* In2PN (P3m1, trigonal): BEEF-vdW cell volume per atom 21 Å3/atom
* LaBa3 (Pm-3m, cubic): LDA mean carrier speed at the Fermi energy 3.797 10⁵ m/s
* InKO2 (P6_3/mmc, hexagonal): PBEsol lowest optical phonon frequency at Γ (imaginary shown as negative) 54.06 cm⁻¹, average electronic part of the relative permittivity 3.931, mean long-wavelength refractive index 1.983, double refraction (n_e − n_o) -0.178
* Cu2Sc2Ba3O5S2 (I4/mmm, tetragonal): PBEsol+U electron band mass 0.44 mₑ